First-principles data

[rev-vdW-DF2//r2SCAN+rVV10] a-SiO2 slab with 4.1 surface OH per nm², reaction [C2H3O2]* + Hf(OtBu)4 → OtBu* + [C2H3O2]Hf(OtBu)3 (Hf(OtBu)4 = tetrakis(tert-butoxo)hafnium) at a full inhibitor layer of acetic acid (bound by AcOH + OH* → C2H3O2* + H2O; 3.4 per nm²), 1.45 nm² supercell (remark: not checked against measurements; an unconfirmed saddle; one patch of a glass that a learned potential made; the slab has a lower form): ETS − E(separated reactants) = 0.22 eV, energy barrier with respect to the adsorbed state = 1.22 eV
[optB88-vdW//r2SCAN+rVV10] bare Ru(0001), reaction Ru(chd)(CO)3 → C9H7O3Ru* + H* (by C-H scission; Ru(chd)(CO)3 = tricarbonyl(1,3-cyclohexadiene)ruthenium) at a full inhibitor layer of acetic acid (bound by AcOH → C2H3O2* + ½ H2; 7.6 per nm²), 1.57 nm² cell (remark: not checked against measurements; a surface atom is drawn up, over an unknown barrier; from a constrained structure, not a true saddle; the inhibitors move aside, over an unknown barrier): ETS − E(separated reactants) = 5.13 eV, energy barrier with respect to the adsorbed state = 5.72 eV, transition-state energy difference between the inhibited and uninhibited surfaces (inhibited − uninhibited, each at its best site) = 7.27 eV
[r2SCAN+rVV10] W(110) (clean surface), reaction [C5H4N]* + Mo(PhEt)2 → [C5H4N]Mo(PhEt)* + PhEt (Mo(PhEt)2 = bis(ethylbenzene)molybdenum) at a full inhibitor layer of pyridine (bound by pyridine → C5H4N* + ½ H2; 4.7 per nm²), less one molecule per cell,, 1.48 nm² supercell (remark: not checked against measurements; a structure isn't fully relaxed; from a constrained structure, not a true saddle; the top may be a constrained point on the way into the layer): ETS − E(separated reactants) = 1.26 eV
[optB88-vdW//r2SCAN+rVV10] amorphous Si3N4 with 4.3 NH2 and 4.3 NH per nm², reaction N-H* + Hf(NMe2)4 → N-Hf(NMe2)3* + HNMe2 (Hf(NMe2)4 = tetrakis(dimethylamido)hafnium) at a full inhibitor layer of HCOOH (bound by HCOOH + NH2* → CHO2* + NH3; 4.3 per nm²), less one molecule per cell,, 1.16 nm² cell (remark: not checked against measurements; an unconfirmed saddle; its edge-sharing tetrahedra may be unusually reactive; one patch of a glass that a learned potential made; the slab has a lower form): ETS − E(separated reactants) = -0.53 eV, energy barrier with respect to the adsorbed state = 0.74 eV, transition-state energy difference between the inhibited and uninhibited surfaces (inhibited − uninhibited, each at its best site) = 0.41 eV
[ωB97M-V//r2SCAN+rVV10] a-HfO2 slab with 6.7 surface OH per nm², reaction [C4H9S]* + HfCl4 → Cl* + [C4H9S]HfCl3 at a full inhibitor layer of butanethiol (bound by BuSH + OH* → C4H9S* + H2O; 3.3 per nm²), less one molecule per cell,, 1.19 nm² supercell (remark: not checked against measurements; from a constrained structure, not a true saddle; one patch of a glass that a learned potential made; the constraint may raise the top): ETS − E(separated reactants) = -1.18 eV, energy barrier with respect to the adsorbed state = 0.61 eV
[r2SCAN+rVV10] bare Cu(111), reaction SiH3(NiPr2) → C6H16NSi* + H* (by C-H scission; SiH3(NiPr2) = (diisopropylamino)silane) at a full inhibitor layer of aniline (bound by aniline → C6H6N* + ½ H2; 5.4 per nm²), 1.48 nm² cell (remark: not checked against measurements; a surface atom is drawn up, over an unknown barrier; from a constrained structure, not a true saddle): ETS − E(separated reactants) = 3.19 eV, energy barrier with respect to the adsorbed state = 3.61 eV, transition-state energy difference between the inhibited and uninhibited surfaces (inhibited − uninhibited, each at its best site) = 3.35 eV
[PBE0-D3(BJ) on r2SCAN+rVV10 geometries] hydrogenated amorphous silicon nitride (a-SiN:H, 20 at.% H, Si44N62H26 supercell), reaction Si-N + H2 → Si-H + H-N of one molecule with one Si-N bond, mean from a sample of 3 typical bonds (remark: barely checked against measurements; the glass is a bond-switching model; probably about 0.2 eV too low, to judge by coupled cluster on molecules; at some sites the attacked bond doesn't fully break): E(TS) − E(free molecule) − E(empty glass) = 2.36 eV, activation energy Ea from the lowest-energy pre-reaction state at the bond = 2.25 eV
[HSE06-D3(BJ)//r2SCAN+rVV10] a-Al2O3 slab with 7.2 surface OH per nm², reaction O-H* + MoCl5 → O-MoCl4* + HCl at a full inhibitor layer of butanoic acid (bound by nPrCOOH + OH* → C4H7O2* + H2O; 4.5 per nm²), less one molecule per cell,, 1.11 nm² supercell (remark: not checked against measurements; an unconfirmed saddle; one patch of a glass that a learned potential made; the reference layer relaxed to a lower form; the slab has a lower form): ETS − E(separated reactants) = 0.43 eV, energy barrier with respect to the adsorbed state = 1.91 eV, transition-state energy difference between the inhibited and uninhibited surfaces (inhibited − uninhibited, each at its best site) = 1.88 eV
[optB88-vdW//r2SCAN+rVV10] bare TiN(100), reaction Ru(tmm)(CO)3 → Ru(tmm)(CO)2* + CO* (Ru(tmm)(CO)3 = tricarbonyl(trimethylenemethane)ruthenium) at a full inhibitor layer of HCOOH (bound by HCOOH → CHO2* + ½ H2; 5.6 per nm²), less one molecule per cell,, 1.78 nm² cell (remark: not checked against measurements; from a constrained structure, not a true saddle; its electronic state is in doubt; the top may be a constrained point on the way into the layer): ETS − E(separated reactants) = 0.34 eV, energy barrier with respect to the adsorbed state = 1.43 eV, transition-state energy difference between the inhibited and uninhibited surfaces (inhibited − uninhibited, each at its best site) = 0.91 eV